{"compound": "an O vacancy near the interface of amorphous Al2O3 on amorphous In3GaZn2O8", "system": "4.2 Å into the amorphous In3GaZn2O8 from interface 2, at a site bonded to 3 In", "method": "HSE06 hybrid DFT", "remark": "one site in one model; one charge is only metastable; the defect moves or rebonds away from this site; not converged with the cell's size; a lower structure may be missing; this method missed its lab check", "ε(+2/+1) − E_VBM, a-In3GaZn2O8 [eV]": 3.61, "E_C − E_t (+2/+1, a-In3GaZn2O8) [eV]": -1.35, "ε(+2/+1) − E_VBM, a-Al2O3 [eV]": 4.10, "E_C − E_t (+2/+1, a-Al2O3) [eV]": 1.34}
{"compound": "a-HfO2/a-In3GaZn2O8 interface with a nearby oxygen vacancy", "system": "d = 6.6 Å from interface 2 into a-In3GaZn2O8, first shell 1 Ga / 1 In / 1 Zn", "method": "HISS", "remark": "one site in one model; a metastable level in HSE06; the defect moves or rebonds away from this site; a nearby site is lower; a lower state of another sort isn't counted; the same calculation in HSE06 missed its lab check", "ε(+1/0) − E_VBM, a-In3GaZn2O8 [eV]": 1.59}